Calculated properties

| formula | symmetry | case | method | surface energy per unit area [J/m2] |
|---|---|---|---|---|
| HfO2 | P42/nmc | (101) surface, ending in O over O and 2 Hf | r²SCAN | 1.32 |
| BaP₄Te₂(001) surface | Pnma | outermost layer Te, subsurface P, P, BaTe and 2 P | r2SCAN+rVV10 | 0.46 |
| HgGa4Sb4Te | R3m | (11-20) surface, ending in HgGa4Sb4Te over HgGa4Sb4Te | r2SCAN+rVV10 | 0.57 |
| HfZr₂IrAu₂Al₃(010) surface | Amm2 | outermost layer Zr, subsurface Au | r²SCAN | 1.89 |
| MgGeP2 | I-42d | (110) surface, ending in P over MgGe | r²SCAN | 0.82 |
| FeSi-type ZrSb(100) surface | - | outermost layer ZrSb, subsurface ZrSb | r²SCAN | 1.08 |
| TmNiGa₂(021) surface | Cmcm | outermost layer Tm, subsurface Ga | r²SCAN | 1.53 |
| PdAuBi₂(101̄0) surface | P3̄m1 | outermost layer Bi, subsurface PdAu | r²SCAN | 0.57 |
| La₂₁Fe₈C₁₂Bi₇(110) surface | Fm3̄m | outermost layer 2 Bi, subsurface 2 La and 4 La | r²SCAN | 1.01 |
| MgTi₄N₅(001) surface | Immm | outermost layer a half-occupied layer of MgN, subsurface TiN | r²SCAN | 2.05 |
| VMo₂S₄(201̄) surface | C2/m | outermost layer S, subsurface S and Mo | r²SCAN | 0.48 |
| BaAg₂SnS₄(001) surface | I222 | outermost layer Ag, subsurface 2 S | r²SCAN | 0.32 |
| BaGaGe | P63/mmc | (10-14) surface, ending in GaGe over GaGe and 4 Ba | r²SCAN | 0.52 |
| WNiP2 | P63/mmc | (0001) surface, ending in half a plane of Ni over P | r²SCAN | 1.86 |
| PtSnTe(210) surface | P2₁3 | outermost layer Te, subsurface Pt | r²SCAN | 1.02 |
| CaIr2O6 | P-31m | (10-11) surface, ending in O over O and Ir | r²SCAN | 1.06 |
| Cu₄Si(110) surface | I4/m | outermost layer a half-occupied layer of Si, subsurface Cu | r²SCAN | 1.59 |
| NbCuGa₂(111) surface | P4/mmm | outermost layer NbCuGa₂, subsurface NbCuGa₂ | r²SCAN | 1.63 |
| ε-Ti2N | P42/mnm | (001) surface, ending in Ti2N over Ti2N | r²SCAN | 2.93 |
| InAlVF₆(0001) surface | P312 | outermost layer a half-occupied layer of In, subsurface 3 F | r2SCAN+U | 0.11 |
| C15 SrRh₂(100) surface | - | outermost layer a half-occupied layer of Rh, subsurface Sr | r²SCAN | 1.34 |
| Ca₂FeO₃Cl(100) surface | P4/nmm | outermost layer Ca₂FeO₃Cl, subsurface Ca₂FeO₃Cl | r2SCAN+U | 0.87 |
| Sr₃LaP₃(110) surface | P2₁3 | outermost layer P, subsurface Sr₂P | r2SCAN+rVV10 | 1.08 |
| TlCuHfSe3 | Cmcm | (010) surface, ending in half a plane of Tl over 2 Se | r²SCAN | 0.19 |
| Sr₆Te₃SeS₂(101̄) surface | C2/m | outermost layer Sr₆Te₃SeS₂, subsurface Sr₆Te₃SeS₂ | r2SCAN+rVV10 | 0.46 |
| C₂H₈Cl₂CuN₄(001) surface | C2/c | outermost layer H (out of H₃N), subsurface a half-occupied layer of H, a half-occupied layer of C₂H₄, a half-occupied layer of H, CN, Cl, H₂N (out of H₃N) and HN | r2SCAN+rVV10 | 0.19 |
| Cu2Si | Immm | (001) surface, ending in Cu over Si | r²SCAN | 1.39 |
| BaSr₂ZnO₄(130) surface | Cmcm | outermost layer a half-occupied layer of Zn, subsurface Ba | r²SCAN | 0.61 |
| Cs | Im-3m | (110) surface, ending in half a plane of Cs over Cs | r²SCAN | 0.11 |
| MgGaN(001) surface | P4/nmm | outermost layer Ga, subsurface N | r²SCAN | 1.34 |
| Ba₃Sc₂O₆(103) surface | I4/mmm | outermost layer Ba, subsurface 2 O | r²SCAN | 0.97 |
| orthorhombic zinc monoantimonide(100) surface | - | outermost layer Sb, subsurface Zn | r²SCAN | 0.43 |